We ran r2SCAN+rVV10 shifted to the HSE06 gap on C24H28B2CaN16O2 in P-1 and found that its photon energy at which the direct absorption coefficient reaches 1 μm⁻¹ is 5.57 eV, its computed onset energy in excess of the band gap E_g is 0.10 eV, its photon energy at which the direct absorption coefficient reaches 10 μm⁻¹ is 5.68 eV, its direct contribution to the absorption coefficient at 589 nm is 0.00 per μm and its maximum theoretical PV efficiency for a 0.5-micrometer-thick absorber (direct absorption only) is 0.0 %.